DFT results

crystal	space group	case	theory	remark	result
freestanding (001)-oriented HfO2 thin film 6 cation layers thick, cut from the ferroelectric orthorhombic Pca2_1 phase	-	polar axis c, with 2 × (O added as a peroxide) on each face per 26 Å² cell, faces named by its polarization as cut	r2SCAN+rVV10	not checked against measurements; the film left that phase as it relaxed, and what it became depends on the search	mean bond length of peroxide O bound to 2 cations (at the polarization's positive face) 2.13 Å; mean Bader charge of peroxide O bound to 2 cations (at the polarization's positive face) -0.69 e
tetragonal lanthanum disilicide (LaSi2)	I4_1/amd, tetragonal	lanthanum-on-silicon-site plus silicon monovacancy pair	RPBE	not checked against measurements	binding energy Eb (Si vacancy and La on Si's site, > 0 is attractive) 2.13 eV
cubic scandium trialuminide (Al3Sc)	Pm-3m, cubic	isolated [100] nanowire with a diameter of 0.65 nm, made, 8 atoms per unit cell, composition Al6Sc2	DFT-r2SCAN	not checked against measurements	energy ΔE above the bulk crystalline phase (T = 0 K) 1.128 eV per atom; excess energy per unit nominal surface area at 0 K 1.73 J m-2
F_O defect in a-In-Ga-Zn-O with a cation ratio of In:Ga:Zn = 2:2:1	-	fourfold O site in the pristine host, with Ga at 1.93 Å, In at 2.09 and 2.15 Å, and Zn at 2.15 Å	HSE06 (relaxed in HSE06)	a learned potential made the glass; not checked against measurements; one site in one model; includes a lasting rearrangement of the glass	transition level ε(−/+) measured down from the CBM -0.62 eV
reaction SiBr4* → SiBr3* + Br* on Si-terminated ZrSi2(021) (axes c < a < b)	-	-	rev-vdW-DF2	not checked against measurements	reaction energy at infinite separation of the adsorbed species -1.89 eV
aqueous-phase [ReOF5(H2O)]	-	PBPY-7, singlet	B3LYP-D4/C-PCM with no outer waters	-	max. harmonic vib. freq. 3734 cm⁻¹
gas-phase reaction InCl2(dmp) → InCl2 + dmp	-	dmp: 3-dimethylaminopropyl	a collision-limit estimate on r2SCAN-D4//PBE0-D3(BJ)	not checked against measurements	log10 of the upper limit to the high-pressure-limit rate constant (s⁻¹) at 200 °C -13.8; log10 of the upper limit to the high-pressure-limit rate constant (s⁻¹) at 300 °C -7.7; log10 of the upper limit to the high-pressure-limit rate constant (s⁻¹) at 400 °C -3.5
zincite (zinc monoxide)	-	N_O-Zn_i, charge +1, atom: O with 5 Zn at 2.01 to 2.32 Å, 2.3 Å from the defect	DFT-r2SCAN	-	ground-state partial charge on oxygen from Bader analysis -1.29 e; defect-induced change in the Bader charge on oxygen -0.02 e
CH3C(C)C(CH)CH3(a) → CH3C(C)C(C)CH3(a) + H(a) on the (110) face of CsCl-prototype RuSi terminated by both Ru and Si	-	-	optB88-vdW//rev-vdW-DF2	not checked against measurements	reaction energy at infinite separation of the adsorbed species 0.02 eV
surface-hydroxylated anatase TiO2(001) (4.7 OH_t/nm²)	-	O atom (in C6H15O3Ti; bonded to C and Ti, and to Ti of the surface) of the adsorbed product of the step O-Ti(OiPr)3* + H2O → O-Ti(OH)(OiPr)2* + iPrOH (earlier: Ti(OiPr)4 binds at O-H and loses OiPr as iPrOH), surface coverage 0.78 nm⁻²	r2SCAN+rVV10	the real surface's full reconstruction is left out; the product may have lower forms	O–C bond length 1.46 angstrom; O–Ti bond length 2.03 angstrom; interatomic distance of the O-Ti bond (adsorbate to substrate) 1.97 angstrom; vertical position with respect to the top non-H surface atom prior to adsorption 0.4 angstrom
gas-phase ion-pair formation e⁻ + SiH(NMe2) → Si(NMe2)⁺ + H⁻ + e⁻	-	-	r2SCAN-D4//ωB97X-D3(BJ)	not checked against measurements	thermodynamic energy threshold E_thr at 0 K 8.97 eV
SiCl2(CH3)2 adsorbate on Cu(111)	-	-	detailed balance with unit sticking on rev-vdW-DF2	this method missed its lab check on binding energies	log10 of the rate constant for desorption in s⁻¹ at 200 °C 12.1; log10 of the rate constant for desorption in s⁻¹ at 300 °C 12.6; log10 of the rate constant for desorption in s⁻¹ at 400 °C 13.0
SiHSiH* dissociation to 2 SiH* on Ru(10-15)	-	-	RPBE//rev-vdW-DF2	an adsorbate has partly split	ETS − EIS, with the adsorbed reactant as initial state 0.90 eV
amorphous indium gallium zinc oxide with an atomic ratio of In:Ga:Zn = 1:1:4	-	O atom (neighbours Zn at 2.01 Å (which has 4 O), Zn at 2.02 Å (4 O), Zn at 2.05 Å (4 O), Zn at 2.07 Å (4 O); 1.93 Å from the defect) at an O vacancy (charge +2; the missing O was bonded to 4 Zn; nearest metals Zn at 2.0 Å, Zn at 2.1 Å, Zn at 2.2 Å, Zn at 2.8 Å and Zn at 3.3 Å), convolved with a 1 eV broadening function, energies calibrated on the observed peak of ZnO	r2SCAN with half a core hole	such values missed their lab check; a learned potential made the glass	X-ray absorption onset E_onset at the O K edge (0.25 Mb criterion) 531.27 eV; O K-edge XAS intensity-weighted average energy (IWAE, 528–548 eV) 538.67 eV; O K-edge XAS peak position (1st of 3 peaks) 534.6 eV; energy of the 2nd of 3 maxima in the oxygen K-edge X-ray absorption spectrum 538.1 eV; position of the 3rd of 3 oxygen K-edge X-ray absorption peaks 541.9 eV
unsupported (001) nanosheet comprising 6 cationic layers of t-Hf0.5Zr0.5O2 (P42/nmc)	-	-1.5% equibiaxial strain, adsorbate-free, plane-by-plane Hf/Zr alternation, hkl relative to a 3.6 × 3.6 × 5.2 Å cell	LDA on r2SCAN+rVV10 geometries	not checked against measurements	E_surf (mean of both faces, relative to the equally strained crystal) 1.69 J m-2; excess energy over the strain-free bulk monoclinic polymorph (P21/c) 519.6 meV per cation; relative energy of the identically strained bulk counterpart (unstrained monoclinic P21/c bulk taken as zero) 81.4 meV per cation; unsigned vacuum potential jump ΔV_vac between opposite faces 0.00 eV
alpha-cristobalite SiO2 (101) surface carrying 4.9 × 10¹⁴ NH2/cm²	-	gain peak (mostly the N-H stretch of weakly hydrogen-bonded NH bonded to two Si) in the infrared difference spectrum (after less before, reacting groups only, field normal to the surface, 20 cm-1 line width) of the step N-H* + SiMe3(NMe2) → N-SiMe3* + HNMe2, 1.6 nm² per periodic cell	r2SCAN+rVV10	such values missed their lab check in r2SCAN+rVV10; one of several forms of this termination; the product may have lower forms	ν̃_harm 3402 cm⁻¹
polar orthorhombic (Pca21) ZrO2 with Er on 6.25% of the cation sites and compensating vacancies on 1.56% of the O sites	-	(111) film at -2% biaxial strain, one quasi-random Zr30Er2O63 cell, single domain, axis 1 the long one and 3 along the polarization as counted from fluorite	r2SCAN+rVV10	not checked against measurements	out-of-plane d33,f of a substrate-clamped film -3.78 pm/V
NH3 adsorbate on W(110)	-	-	r2SCAN+rVV10//rev-vdW-DF2	the same calculation in rev-vdW-DF2 missed its lab check	chemisorption or physisorption energy (negative if bound) -1.33 eV
gallium(III) antimonide-I	-	N_i defect	DD-RSH-CAM	an unsure finite-size correction; a lower state may be missing; this method missed its lab check on levels	ZPL position for electron capture by a center of charge 0 0.66 eV; structural relaxation energy after a defect of charge 0 captures an electron 0.28 eV; ⟨ħω⟩ (e⁻ capture, initial q = 0) 26 meV; classical activation energy for non-radiative electron capture by a centre of charge 0 0.13 eV; Eem (radiative e⁻ capture, initial charge 0) 0.38 eV; emission FWHM at 300 K for electron capture in charge state 0 0.29 eV
h-BN-like Al0.75Sc0.25N with 8.33% Ga substitution on the cation sublattice, layers constrained to be planar	-	0% biaxial strain relative to the wurtzite phase's (0001) plane, one Al32Sc12Ga4N48 SQS cell	r2SCAN+rVV10	-	effective CN of Al 3.5; mean Al bond length 1.845 angstrom; effective CN of Ga 3.3; mean Ga bond length 1.864 angstrom; effective CN of Sc 4.3; mean Sc bond length 2.036 angstrom
amorphous Si3N4 with 4.3 NH2 and 4.3 NH per nm²	-	reaction [C5H9O2]* + HfCl4 → Cl* + [C5H9O2]HfCl3 at a full inhibitor layer of pivalic acid (bound by tBuCOOH + NH2* → C5H9O2* + NH3; 3.4 per nm²), 1.16 nm² cell, gas at 10 Pa	transition-state theory on HSE06-D3(BJ)//r2SCAN+rVV10	not checked against measurements; from a constrained structure, not a true saddle; its edge-sharing tetrahedra may be unusually reactive; one patch of a glass that a learned potential made; the slab has a lower form; with estimated vibrations	base-10 logarithm of the unimolecular rate constant from the adsorbed state in s⁻¹ at 250 °C -25.1
amorphous SiO2 with one added Sb atom	-	charge -1, Fermi level at the gap centre, ⟨lowest-energy site⟩ averaged over the simulation cells	HSE06 on r2SCAN geometries	not checked against measurements; a learned potential made the glass	E_sol vs. isolated Sb atom 2.43 eV
gas-phase reaction GeH3(OSiMe3) → GeH3 + OSiMe3	-	-	r2SCAN-D4//PBE0-D3(BJ)	not checked against measurements	DH_298 (bond dissociation enthalpy) 405.0 kJ/mol
zinc-blende GeSi	F-43m, cubic	Co_Ge defect, optimal growth conditions for doping, Co at -1.23 eV and Ge at 0 eV on a chemical-potential scale where the pure elements are 0	r2SCAN with HSE06 band edges	not checked against measurements	formation energy at the VBM for charge state +1 2.91 eV; formation energy at the VBM for charge state 0 2.97 eV; formation energy at the VBM for charge state -1 3.66 eV; formation energy at the VBM for charge state -2 4.60 eV; formation energy at the VBM for charge state -3 6.18 eV; formation energy (EF = Eg/2) 2.97 eV
amorphous In-Ga-Zn oxide (In:Ga:Zn = 2:1:3)	-	O atom (bonded to 1 In, 1 Ga and 1 Zn; 3.79 Å from the defect) at interstitial H (charge +1; as a hydroxyl; nearest metals Zn at 2.4 Å, Zn at 2.4 Å, In at 2.7 Å, In at 2.8 Å and In at 2.8 Å)	DFT-r2SCAN	such values missed their lab check; a learned potential made the glass	¹⁷O quadrupole coupling C_Q (eQV_zz/h) 4.96 MHz; quadrupolar asymmetry parameter ηQ 0.54
cubic carbon (C)	Fd-3m, cubic	CTB on (111), spacing between periodic images d = 35 Å	DFT-r2SCAN	not checked against measurements; a shift away from the gap comes only from the repetition	calculated narrowing of the energy gap Eg -0.031 eV; ΔEv relative to the perfect crystal 0.019 eV; conduction band offset relative to the perfect crystal (positive upward) 0.050 eV
the aqueous equilibrium [In(H2O)6]³⁺ + C2H3O2⁻ ⇌ [In(C2H3O2)(H2O)5]²⁺ + H2O	-	ligand, in any protonation state: acetate	DLPNO-CCSD(T)/CBS//B3LYP-D4 plus ωB97M-V/SMD solvation with no outer waters	the same calculation in ωB97M-V/SMD missed its lab check; the method's mean absolute error on like measurements is 9.5 log units	lg K for complex formation at 25 °C 13.5
CaPd2Si2	I4/mmm	r2SCAN structure	DFT-PBEsol	-	average carrier speed at the Fermi level 6.11 ×10⁵ m/s
[Hg(CH3N5)(OH)(H2O)2]⁺ dissolved in water	-	distorted seesaw, singlet, ligand bound by 1 ring N, protonated at ring N; ligand, in any protonation state: 5-aminotetrazolate	ωB97M-V/SMD//B3LYP-D4 with no outer waters	-	Wiberg bond order of the Hg–N(ring) bond 0.35; WBI(Hg–OH) 0.48
reduced-density amorphous InGaZnO4 (ρ = 4.75 g cm⁻³)	-	Zn atom (bonded to 4 O at 1.90 to 2.07 Å), non-defective cell, melt-quench realization 8	LAK on r2SCAN geometries	such values missed their lab check; a learned potential made the glass	⁶⁷Zn NQCC (C_Q) 21.6 MHz
amorphous In-Ga-Zn oxide (In:Ga:Zn = 5:1:6)	-	In atom (neighbours O at 2.09, 2.14, 2.16, 2.22 and 2.24 Å; nearest metal In at 3.30 Å; 4.43 Å from the defect) at an O vacancy (charge +1; the missing O was bonded to 1 In, 1 Ga and 1 Zn; nearest metals Zn at 1.7 Å, Ga at 1.9 Å, In at 2.7 Å, Zn at 3.3 Å and Zn at 3.3 Å)	DFT-r2SCAN	a learned potential made the glass; it may ionize in a larger cell; this form is never the stable one in HSE06	s-orbital spin population in the atom's PAW sphere 0.003 electrons; p-orbital spin population in the atom's PAW sphere 0.001 electrons; l = 2 spin population in the atom's PAW augmentation sphere 0.001 electrons
4H-SiC(0001) with a full monolayer of hydrogen atop the surface silicon atoms	-	surface Si atom (bonded to 3 C, and to O of the adsorbate; level with the adsorbate-free surface's top heavy atom) beside reacted H2O2 (split into OH (with H from the slab, on Si) and H2O (with no bond to the surface)), surface coverage 1.02 nm⁻²	PBEsol ΔSCF on r2SCAN+rVV10 geometries	other products may be lower	Si 2p3/2 core-level binding energy (CLBE, from the surface's pre-adsorption vacuum level, aligned to one measured peak) 105.81 eV; Si 2p3/2 CLS relative to the substrate component 0.23 eV